DFT results

Calculations on the (001) face of V₈AlGe₂ in #12 (slab thickness = 11.2 Å) with DFT-r2SCAN (remark: doubtful) yield a largest atomic spin magnetic moment of 2.373 Bohr magnetons.

Calculations on Au substituting for Ge in orthorhombic CuGeO3 in Pmma (1 in 6) with rVV10 (remark: not the ground state) yield a largest atomic spin magnetic moment of 0.512 Bohr magnetons.

Calculations on the neutral point defect Co_Sn (next to 2 Ag, 1 Au, 3 Co and 3 Sn) in Co₂AuAgSn₄ in #10 (supercell of 32 atoms) with r2SCAN+rVV10 (remark: doubtful) yield a largest atomic spin magnetic moment of 2.144 Bohr magnetons.

Calculations on the point defect S_Bi in hexagonal K₃Bi in #194 (1 out of 6) with DFT-HSE06 yield a largest atomic spin magnetic moment of 0.018 Bohr magnetons.